r2SCAN+rVV10 run on bare (100) face of TiN, N atom (in C2H6N; bonded to 2 C, and to Ti of the surface) of reacted Sn(NMe2)4 (split into C6H18N3Sn (on Ti) and C2H6N (on Ti)), coverage 0.86 × 10¹⁴ cm⁻² (remark: other products may be lower) finished: bond length N-C = 1.44 Å, bond length N-Ti (to the surface) = 2.00 Å, height above the adsorbate-free surface's top heavy atom = 2.1 Å
r2SCAN+rVV10 run on α-cristobalite SiO2(101) with 4.9 Q³ silanols/nm², N atom (in C6H16MoN3; bonded to 2 C and Mo) of the adsorbed product of the step O-Mo(NtBu)2(NMe2)* → O-Mo(NtBu)(NMe2)(NH)* + Me2C=CH2 (earlier: Mo(NtBu)2(NMe2)2 binds at O-H and loses NMe2 as HNMe2), coverage 0.61 × 10¹⁴ cm⁻² (remark: the product may have lower forms) finished: bond length N-C = 1.45 Å, bond length N-Mo = 1.93 Å, height above the adsorbate-free surface's top heavy atom = 2.1 Å
r2SCAN+rVV10 run on pristine C54 TiSi2(001), N atom (in C2H6N; bonded to 2 C, and to Ti of the surface; one of 2 alike) of reacted Sn(NMe2)4 (split into C2H6NSn (on Si and Ti), 2 × C2H6N (on Ti) and C2H6N (on Si)), coverage 0.64 × 10¹⁴ cm⁻² (remark: the thin slab distorts; the surface is metastable, as it has a lower form; other products may be lower) finished: bond length N-C = 1.46 Å, bond length N-Ti (to the surface) = 2.01 Å, height above the adsorbate-free surface's top heavy atom = 2.2 Å
r2SCAN+rVV10 run on pristine Ru(0001), N atom (in C4H12N2Si; bonded to 2 C and Si) of reacted SiH2(NMe2)2 (split into C4H13N2Si (on Ru) and H (on Ru)), coverage 0.99 × 10¹⁴ cm⁻² (remark: other products may be lower) finished: bond length N-C = 1.46 Å, bond length N-Si = 1.73 Å, height above the adsorbate-free surface's top heavy atom = 3.4 Å
r2SCAN+rVV10 run on Si-face 4H-SiC(0001) with 1 ML of H in on-top sites, N atom (in C6H18HfN3; bonded to 2 C and Hf; one of 3 alike) of the adsorbed product of the step Si-H* + Hf(NMe2)4 → Si-Hf(NMe2)3* + HNMe2, coverage 1.02 × 10¹⁴ cm⁻² (remark: the product may have lower forms) finished: bond length N-C = 1.45 Å, bond length N-Hf = 2.02 Å, height above the adsorbate-free surface's top heavy atom = 3.8 Å
r2SCAN+rVV10 run on bare W(110), N atom (bonded to C and N, and to W of the surface) of intact adsorbed 1,2,4-triazole, coverage 0.88 per nm² finished: bond length N-C = 1.39 Å, bond length N-N = 1.46 Å, bond length N-W (to the surface) = 2.15 Å, height above the adsorbate-free surface's top heavy atom = 2.1 Å